First-principles data

Al2ScYN4 (space group I-4m2)
functional: r2SCAN
hole mass (harmonic mean over directions): 0.442 m_e
median energy of the optical transitions: 6.873 eV

Ba2SrTe3 (space group P-3m1)
functional: MS2
hole mass (harmonic mean over directions): 0.407 m_e

C10H12N2O8Se2 (space group P-1), on the lattice of C10H12N2O8S2
functional: rVV10
remark: doubtful
hole mass (harmonic mean over directions): 6.516 m_e

ordered AlP0.25As0.75 (space group Amm2)
functional: WC
hole mass (harmonic mean over directions): 0.254 m_e
shear modulus (Hill average): 40.91 GPa
Young's modulus (Hill average): 104.1 GPa
Poisson's ratio (Hill average): 0.272
Vickers hardness (empirical estimate): 6.178 GPa

SnCu2MgS4 (space group P-42m)
functional: LDA
hole mass (harmonic mean over directions): 0.302 m_e

Rb2Cu2TiS4 (space group P42/mcm), +1% biaxial strain in the (001) plane, other dimensions held
functional: r2SCAN
hole mass (harmonic mean over directions): 1.132 m_e
energy relative to the unstrained cell: 1.177 meV/atom
mean in-plane stress, positive in tension: 0.946 GPa

IrSbP (space group P21/c), +1.6% (001) biaxial strain
functional: HSE06
remark: doubtful
hole mass (harmonic mean over directions): 0.304 m_e

B3P2As (space group P3m1)
functional: GFN1-xTB (tight binding)
hole mass (harmonic mean over directions): 0.222 m_e

Ag3AsS4 (space group Pmn21), strained +6.75% in shear between [100] and [010]
functional: MS-B86bl
hole mass (harmonic mean over directions): 1.056 m_e

AlAsSe (space group P21/m)
functional: M11-L
hole mass (harmonic mean over directions): 0.988 m_e

Mg3Cd2Zn3S8 (space group Cm), at 12 GPa
functional: PBEsol
hole mass (harmonic mean over directions): 0.566 m_e

TlCdCrI6 (space group P312)
functional: PBEsol
remark: doubtful
hole mass (harmonic mean over directions): 0.724 m_e

α-TeO2 (space group P41212), +2% biaxial strain in the (001) plane
functional: SCAN+rVV10
hole mass (harmonic mean over directions): 3.532 m_e
median energy of the optical transitions: 6.180 eV
energy relative to the unstrained cell: 3.074 meV/atom
mean in-plane stress, positive in tension: 1.974 GPa

rhombohedral TaBiBa2O6, ε = -2.4% along [11-20], all other strain components zero
functional: r2SCAN
remark: doubtful: the cells may differ in a second way, such as a distortion that only some of them made, so their differences needn't come from the stated change
hole mass (harmonic mean over directions): 0.411 m_e

C6H4BBrO2 (space group C2/c), -2.25% (001) biaxial strain
functional: r²SCAN+D3(BJ)
remark: doubtful
hole mass (harmonic mean over directions): 2.914 m_e

Cd3GeS3Te (space group Amm2), -4.5% (001) biaxial strain
functional: GLLB-SC
hole mass (harmonic mean over directions): 0.586 m_e

C10H10Br6IN2P (space group C2/m)
functional: SOGGA
remark: doubtful
hole mass (harmonic mean over directions): 1.320 m_e

KPH (space group P1), uniaxial strain ε = -3% along [100]
functional: r2SCAN
remark: doubtful: it relaxed to a cell whose proportions differ from the given one's by over 8%
hole mass (harmonic mean over directions): 1.986 m_e
energy relative to the unstrained cell: 1.471 meV/atom
uniaxial stress, positive in tension: -0.541 GPa

Al6Se5S (space group P3m1)
functional: HLE17
hole mass (harmonic mean over directions): 0.676 m_e

C7BrF4N (space group Pna21), at p = 1 GPa
functional: LDA
hole mass (harmonic mean over directions): 2.956 m_e

Cs3PSeS2 (space group Cc)
functional: vdW-DF3-opt1
remark: doubtful
hole mass (harmonic mean over directions): 2.178 m_e

HfO2 (space group Pbcn), uniaxial strain ε = +0.75% along [001]
functional: r2SCAN
remark: doubtful: two programs disagree under PBEsol
hole mass (harmonic mean over directions): 1.764 m_e

C5H10N2O5 (space group C2/c)
functional: vdW-DF2
remark: doubtful
hole mass (harmonic mean over directions): 8.518 m_e

C2H9N11O8 (space group C2/c), at p = 2 GPa
functional: vdW-DF3-opt2
hole mass (harmonic mean over directions): 3.981 m_e

BNH2 (space group P43212), at 1.5 GPa
functional: rVV10
hole mass (harmonic mean over directions): 5.653 m_e

As2S2Se (space group R3m), +1% (0001) biaxial strain
functional: r²SCAN+D3(BJ)
hole mass (harmonic mean over directions): 0.416 m_e
energy relative to the unstrained cell: 1.865 meV/atom
mean in-plane stress, positive in tension: 1.452 GPa

Ni4ZrHf2Sb4 (space group I-42m)
functional: r2SCAN
remark: doubtful
hole mass (harmonic mean over directions): 0.591 m_e

NaCuCdS2 (space group P3m1), at 1.5 GPa
functional: r²SCAN+rVV10
remark: doubtful
hole mass (harmonic mean over directions): 0.353 m_e

Al3Ga2BAs6 (space group Cm), +1.2% (010) biaxial strain
functional: r2SCAN
hole mass (harmonic mean over directions): 0.189 m_e
energy relative to the unstrained cell: 3.469 meV/atom
mean in-plane stress, positive in tension: 2.142 GPa

GeCl4 (space group I-42m), at p = 6 GPa
functional: TASK
remark: doubtful
hole mass (harmonic mean over directions): 3.227 m_e

C16H11BrO (space group P1)
functional: rVV10
hole mass (harmonic mean over directions): 2.473 m_e

ZrTiSnS6 (space group P3m1)
functional: AK13
hole mass (harmonic mean over directions): 1.503 m_e